Calculated properties

hexagonal GeO2, oxygen–germanium divacancy, charge -2, atom: Ge with 4 O at 1.68 to 1.81 Å, 3.0 Å from the defect by r2SCAN ΔSCF (remark: such values missed their lab check) => final-state term of the Ge 2p CLS (referenced to the defect-free bulk) -0.05 eV